Nb2N (space group P-31m), vacancy-mediated migration of lithium, substitutional on the Nb site, paired with V_Nb | RPBE on r2SCAN geometries (remark: not checked against measurements; activation energies built on it missed their lab check) | migration barrier (within the (001) plane) 3.01 eV | upper bound on the migration barrier (in all three dimensions) 3.48 eV | top of the highest hop in which the guest moves (above the lowest guest-vacancy pair) 1.34 eV
Bi diffusion along the coincidence interface of Cu(111) with bcc Ta(110), matched at 14:10 surface cells, rotated by 10.2°, Ta strained by 3.1% and -2.7% | DFT-PBEsol (remark: the same calculation in r2SCAN missed its lab check; an idealized interface) | migration barrier of the pair of substitutional Bi and a vacancy on Cu sites (along [-101]) 1.52 eV | migration barrier of the pair of substitutional Bi and a vacancy on Cu sites (along [1-21]) 1.52 eV
BN (space group F-43m), interstitial gold (Au_i), μ_i = μ_i(pure element) for every species | DFT-HSE06 (remark: a lower state may be missing; not converged with the cell's size; the guest may have taken a host atom's site; not checked against measurements) | formation energy with Fermi level in mid gap 20.59 eV | most stable charge with Fermi level in mid gap 1 e | formation energy with Fermi level at valence band top (charge +1) 17.70 eV | formation energy with Fermi level at valence band top (charge -1) 23.53 eV
a-Ga-Zn-O (cation ratio Ga:Zn = 1:2), O atom (bonded to 1 Ga and 3 Zn at 1.88 to 2.06 Å), sample 6, generated by quenching, no defect introduced | HSE06 on r2SCAN geometries (remark: such values missed their lab check; a learned potential made the glass) | quadrupole coupling C_Q of ¹⁷O -2.13 MHz
a-Ga-Zn-O (cation ratio Ga:Zn = 1:5), Zn atom (bonded to 4 O at 1.98 to 2.05 Å), sample 7, generated by quenching, no defect introduced | HSE06 on r2SCAN geometries (remark: such values missed their lab check; a learned potential made the glass) | quadrupole coupling C_Q of ⁶⁷Zn -16.8 MHz
amorphous oxide with a metal composition of In:Ga:Zn = 4:1:1, O atom (bonded to 2 In, 1 Ga and 1 Zn at 1.89 to 2.23 Å), sample 7, generated by quenching, no defect introduced | DFT-r2SCAN (remark: such values missed their lab check; a learned potential made the glass) | quadrupole coupling C_Q of ¹⁷O -1.84 MHz | field-gradient asymmetry η 0.24
anatase TiO2, chromium dopant on a titanium site (CrTi), charge 0, spin 1, about C2v symmetry, nucleus: Cr with 6 O at 1.77 to 2.06 Å, part of the defect and with the most spin | DD-PBE0 on HSE06 geometries | net spin on the atom (in its Voronoi cell) 1.960 electrons
an extra Mo atom in amorphous CaMgSi2O6, Fermi level at mid-gap | r2SCAN+rVV10 on r2SCAN geometries (remark: not checked against measurements; a learned potential made the glass; a higher charge may be more stable) | most stable charge state 3 e